SOGGA run on TiAuZn in No. 99 finished: DOS within ~0.2 eV of E_F = 0.885 states/eV per atom, DOS spin polarization near E_F = -5.09 %, maximum site-projected spin moment = 0.198 μ_B
AM05 run on CoSn4 in No. 68 finished: atomic volume = 21.5 Å³ per atom
MACE-MPA-0 (machine-learned potential) run on Ga5P3Se3 in No. 25 finished: atomic volume = 23.1 Å³ per atom
r2SCAN+rVV10 run on SnWS4 in No. 10 finished: lowest zone-center optical phonon frequency (negative if imaginary) = -40.22 1/cm
r2SCAN+SOC run on HfPdGa in P-6m2 finished: DOS within ~0.4 eV of E_F = 0.644 states/eV per atom
r2SCAN meta-GGA run on Heusler ScNi2In finished: atomic volume = 15.0 Å³ per atom
r2SCAN meta-GGA run on TaInS2 in No. 187, -1.2% uniaxial strain along [0001] finished: average strain perpendicular to the loading direction = 0.044 %
PET-MAD-S 1.6 (machine-learned potential) run on Ag3AuTeSe in No. 146, -1.6% biaxial strain in the (0001) plane (remark: without LO-TO splitting) finished: highest-frequency Γ mode without LO–TO splitting = 189 1/cm
HSE06 hybrid DFT run on Mg2Zn2S3Te in No. 156, at 6 GPa finished: atomic volume = 21.6 Å³ per atom
r2SCAN meta-GGA run on Na2LiH3I2ClBr3 in No. 1 (remark: doubtful) finished: reciprocal of the direction-averaged inverse hole effective mass = 1.183 mₑ
SevenNet-l3i5 (machine-learned potential) run on Ta2Ti3C2N3 in No. 156 finished: bulk modulus B_0 = 262 GPa
DD-r2SCANH run on CsLiMgO2 in No. 12 finished: calculated smallest valence-to-conduction band gap at the same k-point = 6.512 eV
GGA-PBEsol run on LaGa6AlN8 in No. 111 finished: calculated E_g = 0.80 eV
r2SCAN meta-GGA run on GeSiC in No. 44, +1.5% uniaxial strain along [100] finished: atomic volume = 14.4 Å³ per atom
GGA-PBEsol run on MgLa2VO6 in No. 148 finished: E_form = -3.11 eV atom⁻¹
MACE-MPA-0 (machine-learned potential) run on IrRh2Si2 in No. 12 finished: atomic volume = 14.2 Å³ per atom